Simulation summary

DFT (PBEsol) predicts that BaPb6 (space group Cmcm, no. 63) has a cell volume per atom of 35.9 A^3/atom.
DFT (r2SCAN) gives FeNi5Pt (space group Imm2) an average DOS within approximately ±0.2 eV of the Fermi level of 1.026 states/eV per atom, a spin polarization near the Fermi level of -69.33 % and a largest single-site spin moment (m_max) of 3.075 μ_B.
PET-OMat-S (machine-learned potential) predicts that Ge2Si7Sn5 (space group R3m, no. 160) (under biaxial strain of -2.4% in the (10-10) plane, other dimensions fixed) has a total energy per atom referenced to zero strain of 14.28 meV per atom and a mean in-plane normal stress in the tension-positive convention of -3.815 GPa.
AM05 predicts that CoIn6 (space group P4/mmm) has an average DOS within approximately ±0.2 eV of the Fermi level of 0.638 states/eV per atom.
DFT (PBEsol) gives GaZn3Zr2 (space group Fmmm, no. 69) a cell volume per atom of 16.7 A^3/atom.
sX-LDA predicts that AsBiY2 (space group P4/mmm, no. 123) has an average DOS within approximately ±0.2 eV of the Fermi level of 0.087 states/eV per atom.
rVV10 predicts that Mo4SSe6Te (space group P1, no. 1) has a cell volume per atom of 22.3 A^3/atom.
BEEF-vdW predicts that Cu4Ga (space group I-42m, no. 121) has an average DOS within approximately ±0.2 eV of the Fermi level of 0.394 states/eV per atom.
PET-OMat-S (machine-learned potential) predicts that FeCoPtNi (space group P2/m) (+1% biaxial strain in the (100) plane) has a total energy per atom referenced to zero strain of 2.836 meV per atom and a mean in-plane normal stress in the tension-positive convention of 3.589 GPa.
r2SCAN+D3(BJ) gives C2H4Sb4 (space group Cc) a unit-cell parameter a of 6.785 Å, a unit cell dimension b of 15.93 Å, a unit cell dimension c of 7.483 Å, a calculated density of 4.286 g/cm³, an avg. NN distance rNN of 1.664 Å and an angle β between the conventional lattice vectors a and c of 99.18 degrees.
DFT (PBEsol) gives AgCoRu6 (space group P2/m, no. 10) an average DOS within approximately ±0.2 eV of the Fermi level of 1.077 states/eV per atom, a spin polarization near the Fermi level of -16.73 % and a largest single-site spin moment (m_max) of 1.479 μ_B.
hybrid DFT (HSE06) gives C3Nb2V2 (space group C2/m, no. 12) a calculated VBM–CBM gap of 0.00 eV.
PBEsol+DMFT predicts that C12H12Br4CuN2 (space group P-1) has a largest persistent d-electron local moment in the paramagnet of 0.214 μ_B and a max. instantaneous d moment of 0.554 μ_B.
PET-OMat-S+D3(BJ) (machine-learned potential) gives In2TeSe (space group P3m1) a single-crystal elastic constant C44 of 11.51 GPa and a Poisson's ratio (Hill) of 0.279.
DFT (PBEsol) predicts that rock-salt aluminum antimonide (space group Fm-3m, no. 225) has a K0 of 68 GPa. Experimentally, AlSb (zincblende, F-43m) has a bulk modulus of 58.2 GPa.
hybrid DFT (HSE06) predicts that N2Sn3Ta2Zr3 (space group Fmmm, no. 69) has a ΔHf of -0.14 eV per atom.
PBEsol+DMFT predicts that CoNi2 (space group P-3m1, no. 164) has a largest persistent d-electron local moment in the paramagnet of 0.938 μ_B, a max. instantaneous d moment of 1.655 μ_B and a mass enhancement factor of 2.292.
PET-OMat-S (machine-learned potential) predicts that GePtSn2Sr (space group I4mm, no. 107) has a lowest optical phonon frequency at Γ (imaginary shown as negative) of 60.30 cm⁻¹.
DFT (PBEsol) gives Al3Fe2Ni (space group P4/mmm, no. 123) a ΔHf of -0.49 eV per atom.
SevenNet-0 (machine-learned potential) predicts that Hg3Mg2Te5 (space group I-4m2, no. 119) (+0.8% equibiaxial strain in (001)) has a total energy per atom referenced to zero strain of 0.455 meV per atom and a mean in-plane normal stress in the tension-positive convention of 0.249 GPa.
PET-OMat-S (machine-learned potential) predicts that AlIn7Sb8 (space group Amm2, no. 38) ([010] axis strained uniaxially by -2%) has a total energy per atom referenced to zero strain of 2.168 meV per atom and a stress along the uniaxial loading direction (positive for tension) of -0.976 GPa.
PET-OMAD-S (machine-learned potential) predicts that HgMgP4Sn2 (space group I-4, no. 82) has a shear modulus (VRH average) of 28.94 GPa, a Young's modulus (Voigt–Reuss–Hill average) of 74.96 GPa, a single-crystal elastic constant C11 of 84.96 GPa, a single-crystal elastic constant C12 of 48.76 GPa, a single-crystal elastic constant C13 of 48.71 GPa and a single-crystal elastic constant C33 of 87.19 GPa.
r2SCAN+rVV10 predicts that magnesium cyanamide (space group R-3m, no. 166) ([0001] axis strained uniaxially by -3%) has a cell volume per atom of 10.6 A^3/atom.
DFT (PBEsol) predicts that orthorhombic ZnGeN2 (space group Pna21) (+2% uniaxial strain along [001], other dimensions held) has an average electron effective mass of 0.17 mₑ.
SCAN+rVV10 predicts that NbZrW2C4 (space group Imma) (Imma order with 62% unlike pairs) has a calculated VBM–CBM gap of 0.00 eV.
DFT-LDA gives Co5Rh (space group P-62m, no. 189) a magnetization M of 1.46 μB/atom.
DFT (r2SCAN) gives Ag2Co5Ir (space group Amm2, no. 38) a ΔHf of 0.29 eV per atom.
DFT (PBEsol) gives Mo3Nb5 (space group P4/mmm, no. 123) ([001] axis strained uniaxially by -1.6%) a cell volume per atom of 16.4 A^3/atom.
DFT (r2SCAN) gives Cu3GeTe2 (space group P63/mmc, no. 194) a calculated VBM–CBM gap of 0.00 eV.
PET-MAD-S 1.6 (machine-learned potential) gives GeInTe2 (space group Fd-3m, no. 227) a cell volume per atom of 28.4 A^3/atom.
HSE06+D3(BJ) predicts that BrIrSe (space group Pmmn, no. 59) (at 3 GPa) has a calculated min. direct gap of 0.655 eV.
MS-B86bl gives BaCu2Ge2Y (space group P-3m1, no. 164) a cell volume per atom of 22.2 A^3/atom.